K4Ti2(O2)2F8·H2O (#15) was studied in r2SCAN shifted to the HSE06 gap, where its RI at 589 nm (43° from the c axis) equals 1.50, its index of refraction for b-polarized light (589 nm) equals 1.55 and its refractive index at 589 nm in a direction 13° from the a axis equals 1.60.
C13H19F2NO5 (#2) was studied in r2SCAN+rVV10 shifted to the HSE06 gap, where its refractive index for 589 nm light polarised at an angle of 45° to the b-axis equals 1.49, its RI at 589 nm (45° from the c axis) equals 1.61 and its refractive index n for 589 nm light polarised in a different direction, also at 45° to [001] equals 1.78.
Within r2SCAN+U shifted to the HSE06 gap, LaTiSiO5 (#15) is found to have a n (λ = 589 nm, E nearly ⊥ bc) of 1.91, an index of refraction for b-polarized light (589 nm) of 1.96 and a RI at 589 nm (10° from the c axis) of 1.99.
TlAgAu2F8 (I-4) was studied in r2SCAN shifted to the HSE06 gap, where its ordinary-ray index of refraction at a wavelength of 589 nm equals 2.23 and its n_c(589 nm) equals 1.70.
Within r2SCAN+rVV10 shifted to the HSE06 gap, SeS (#1) is found to have a refractive index for 589 nm light polarised at an angle of 40° to the b-axis of 2.65, a refractive index at 589 nm in a direction 12° from the a axis of 2.88 and a RI at 589 nm (4° from the c axis) of 3.48.
CuAu-ordered GaAlAs2 (P-4m2) was studied in r2SCAN shifted to the HSE06 gap, where its ordinary-ray index of refraction at a wavelength of 589 nm equals 3.44 and its n_c(589 nm) equals 3.46.
Within r2SCAN shifted to the HSE06 gap, TlBiF6 (#163) is found to have an ordinary-ray index of refraction at a wavelength of 589 nm of 1.70 and a n_c(589 nm) of 1.76.
ordered In1.5Ga0.5F3 (#69) was studied in r2SCAN shifted to the HSE06 gap, where its refractive index for 589 nm light polarised parallel to the a-axis equals 3.50, its index of refraction for b-polarized light (589 nm) equals 2.09 and its n_c(589 nm) equals 2.20.
Within r2SCAN shifted to the HSE06 gap, CaSnS2 (P21/c) is found to have an index of refraction for b-polarized light (589 nm) of 3.51, a RI at 589 nm (26° from the c axis) of 3.70 and a refractive index at 589 nm in a direction 22° from the a axis of 3.86.
Within r2SCAN+rVV10 shifted to the HSE06 gap, RbTiPo2 (#15) is found to have a refractive index for 589 nm light polarised at an angle of 3° to the b-axis of 2.71, a n (λ = 589 nm, E nearly ⊥ bc) of 2.86 and a RI at 589 nm (6° from the c axis) of 3.20.
NiMo2Re2S8 (Imm2) was studied in r2SCAN shifted to the HSE06 gap, where its refractive index for 589 nm light polarised parallel to the a-axis equals 3.95, its index of refraction for b-polarized light (589 nm) equals 3.53 and its n_c(589 nm) equals 3.74.
InGeTe3 (#162) was studied in r2SCAN+rVV10 shifted to the HSE06 gap, where its ordinary-ray index of refraction at a wavelength of 589 nm equals 4.65 and its n_c(589 nm) equals 3.48.